Calculated properties

Q: What does HSE06 (relaxed in HSE06) give for F on O's site in amorphous Ga-Zn oxide (Ga:Zn = 1:1) (at an O site originally bonded to Ga at 1.83 Å, Zn at 1.97 Å, Zn at 2.07 Å, Zn at 2.31 Å, Fermi level at the conduction band minimum, against ½F2 and ½O2) (remark: a learned potential made the glass; not checked against measurements; one site in one model)?
A: The formation energy (charge +1) is -0.22 eV and the formation energy (charge -1) is 0.41 eV.

Q: What does HISS give for a-In-Zn-O (In:Zn = 2:1) containing an O_i defect (at a site where it rests at charge 0 as a peroxide ion, with O bonded to In at 2.22 Å, In at 2.25 Å, and O bonded to In at 2.22 Å, In at 2.31 Å, Zn at 2.40 Å, Fermi level at the conduction band minimum, against ½O2) (remark: a learned potential made the glass; not checked against measurements, and a related check on crystals missed; a single hole may be bound too weakly; one site in one model)?
A: The formation energy (charge -1) is 0.07 eV.

Q: What does RPBE//rev-vdW-DF2 give for SiH3SiH2 adsorbed on Mo(110) precovered with 8.0 O per nm² (1.12 nm² cell) (remark: the same calculation in rev-vdW-DF2 missed its lab check on clean surfaces; the layer rearranges into a higher form than its reference, and a lower one may exist; an adsorbate has partly split)?
A: The formation energy (against SiH4(g) and H2(g)) is -0.93 eV and the change in adsorption energy from the clean surface (positive if weaker) is 0.67 eV.

Q: What does r2SCAN give for the peroxide state of self-trapped holes (charge +2) in amorphous In-Ga oxide with cation ratio In:Ga = 1:5 (on atoms within a few Å of an O site at the top of the valence band, originally bonded to Ga at 1.77 Å, Ga at 1.79 Å, Fermi level at the conduction band minimum, against the perfect film) (remark: a learned potential made the glass; not checked against measurements, and a related check on crystals missed; one site in one model; the holes would rather be in the valence band)?
A: The formation energy (charge +2) is 3.97 eV.

Task: estimate the HISS result for oxygen interstitial (O_i) in low-density amorphous InGaZnO₄, density 5.53 g/cc (at a site where it rests at charge 0 as a peroxide ion, with O bonded to Ga at 1.91 Å, Zn at 2.02 Å, and O bonded to Zn at 1.90 Å, In at 2.20 Å, Fermi level at the conduction band minimum, against ½O2) (remark: a learned potential made the glass; not checked against measurements, and a related check on crystals missed; one site in one model).
Answer: formation energy (charge 0) 1.03 eV and formation energy (charge -2) -1.98 eV

Task: estimate the r2SCAN result for the N_O defect in a-In-Ga-Zn-O with a cation ratio of In:Ga:Zn = 2:2:1 (in place of an O atom that was bonded to Ga at 1.83 and 1.87 Å and In at 2.19 Å, Fermi level at the bottom of the conduction band, with 1/2 N₂ and 1/2 O₂ as references) (remark: a learned potential made the glass; not checked against measurements, and a related check on crystals missed; one site in one model).
Answer: formation energy (charge +1) 5.68 eV and formation energy (charge -1) 4.55 eV

Task: estimate the HSE06 result for F on O's site in amorphous In-Ga oxide (In:Ga = 1:2) (at an O site originally bonded to Ga at 1.88 Å, Ga at 1.94 Å, Ga at 2.03 Å, Ga at 2.07 Å, Fermi level at the conduction band minimum, against ½F2 and ½O2) (remark: a learned potential made the glass; not checked against measurements; one site in one model).
Answer: formation energy (charge +1) -0.34 eV

Q: What does optB88-vdW//rev-vdW-DF2 give for adsorbed SiClN(CH₃)₂ on the Si termination of C49-TiSi₂(021) (indexed with a < c < b) (remark: the same calculation in rev-vdW-DF2 missed its lab check)?
A: The formation energy (against CH4(g), NH3(g), SiH4(g), HCl(g) and H2(g)) is -0.47 eV.

Task: estimate the rev-vdW-DF2 result for SiHCl adsorbed on tetragonal MoSi₂(110) with mixed Mo/Si termination (remark: this method missed its lab check; some starts fell apart, so it may be short-lived).
Answer: formation energy (against SiH4(g), HCl(g) and H2(g)) -1.87 eV

Q: What does r2SCAN give for interstitial H atom in the vicinity of the a-Al₂O₃/a-In₃GaZn₂O₈ interface (depth 2.3 Å in a-Al₂O₃ from interface 1, 1 O bonds at charge +1, 1 Ga + 1 In bonds at charge -1, Fermi level at the a-In₃GaZn₂O₈ valence-band maximum, referenced to H₂ molecules) (remark: one site in one model; its depth differs with its charge; not checked against measurements)?
A: The formation energy (charge -1) is 2.73 eV.

Q: What does optB88-vdW//rev-vdW-DF2 give for RuCl(CO) on the Al-terminated (100) surface of RuAl (remark: the same calculation in rev-vdW-DF2 missed its lab check)?
A: The formation energy (against Ru(s), CH4(g), H2O(g), HCl(g) and H2(g)) is -0.08 eV.

Task: estimate the rev-vdW-DF2 result for CHCCHCHC on the (101̄1) surface of ruthenium (remark: this method missed its lab check).
Answer: formation energy (against CH4(g) and H2(g)) 3.76 eV

Task: estimate the RPBE//rev-vdW-DF2 result for SiHF on the Si-terminated (110) surface of Mo₃Si (remark: the same calculation in rev-vdW-DF2 missed its lab check; some starts fell apart, so it may be short-lived).
Answer: formation energy (against HF(g), SiH4(g) and H2(g)) -1.53 eV

Q: What does RPBE//rev-vdW-DF2 give for CH3CH2CH2C adsorbed on Rh(211) (remark: the same calculation in rev-vdW-DF2 missed its lab check)?
A: The formation energy (against CH4(g) and H2(g)) is 3.58 eV.

Task: estimate the HSE06 (relaxed in HSE06) result for an interstitial O₂ molecule in amorphous In-Ga-Zn oxide (In:Ga:Zn = 1:1:4) (void-adjacent site, q = 0 geometry: triplet O₂, no metal bond on one O, d(O–Zn) = 2.30 Å for the other, EF = E_CBM, referenced to gas-phase O₂) (remark: a learned potential made the glass; not checked against measurements, and a related check on crystals missed; without dispersion; one site in one model).
Answer: formation energy (charge -1) 0.47 eV

Task: estimate the RPBE//rev-vdW-DF2 result for Ni(acac) adsorbed on Al/Ni-terminated NiAl(110) precovered with 6.4 O per nm² (0.94 nm² cell, acac: acetylacetonate) (remark: the same calculation in rev-vdW-DF2 missed its lab check on clean surfaces; the surface itself rearranges; the search may have missed a lower arrangement of the layer).
Answer: formation energy (against Ni(s), CH4(g), H2O(g) and H2(g)) 5.92 eV and change in adsorption energy from the clean surface (positive if weaker) -0.31 eV

Q: What does rev-vdW-DF2 give for CH₃CH(CH₃)NCHCNC(CH₂)CH₃ on the Si-terminated (111) surface of NiSi₂ (remark: this method missed its lab check)?
A: The formation energy (against CH4(g), NH3(g) and H2(g)) is 7.17 eV.

Q: What does HSE06 give for interstitial H atom in the vicinity of the a-HfO₂/a-Al₂O₃ interface (1.9 Å from interface 2 in a-Al₂O₃, bonded to 1 O for q = +1 and to 2 Hf for q = -1, EF at the VBM of a-HfO₂, relative to H₂ molecules) (remark: one site in one model; the H stays a proton, with its electrons on the stack's own atoms; not checked against measurements)?
A: The formation energy (charge 0) is 1.70 eV.

Task: estimate the optB88-vdW//rev-vdW-DF2 result for SiH3SiH2SiH2 adsorbed on Si-terminated Mo5Si3(110) (remark: the same calculation in rev-vdW-DF2 missed its lab check; a bond is so stretched that an adsorbate may be little more than its pieces; some starts fell apart, so it may be short-lived).
Answer: formation energy (against SiH4(g) and H2(g)) -1.37 eV

Q: What does optB88-vdW//rev-vdW-DF2 give for SiH₂OH adsorbed on the Si-terminated (112) surface of tetragonal WSi₂ (remark: the same calculation in rev-vdW-DF2 missed its lab check; some starts fell apart, so it may be short-lived)?
A: The formation energy (against H2O(g), SiH4(g) and H2(g)) is -1.66 eV.

Q: What does optB88-vdW//rev-vdW-DF2 give for Ir(C2H4)2 adsorbed on Si-terminated IrSi(011) (axes b < a < c) (remark: the same calculation in rev-vdW-DF2 missed its lab check)?
A: The formation energy (against Ir(s), CH4(g) and H2(g)) is 2.86 eV.

Task: estimate the DD-PBE0 result for the Cl_O defect in a-In-Ga-Zn-O with a cation ratio of In:Ga:Zn = 2:3:1 (in place of an O atom that was bonded to Ga at 1.84 and 1.87 Å and In at 2.07 Å, Fermi level at the bottom of the conduction band, with 1/2 Cl₂ and 1/2 O₂ as references) (remark: a learned potential made the glass; not checked against measurements; one site in one model; the ion has left its site, so it's more like an interstitial near a neutral vacancy; includes a lasting rearrangement of the glass).
Answer: formation energy (charge -1) 2.90 eV

Task: estimate the RPBE//rev-vdW-DF2 result for NiO(acac)(ads) on Ni(111) (acac: acetylacetonate) (remark: the same calculation in rev-vdW-DF2 missed its lab check).
Answer: formation energy (against Ni(s), CH4(g), H2O(g) and H2(g)) 7.74 eV

Q: What does optB88-vdW//rev-vdW-DF2 give for BHOC(CH₃)(CHC(CH₃)(O)) adsorbed on the Cu (111) facet (remark: the same calculation in rev-vdW-DF2 missed its lab check; some starts fell apart, so it may be short-lived)?
A: The formation energy (against BH3(g), H2O(g), CH4(g) and H2(g)) is 3.79 eV.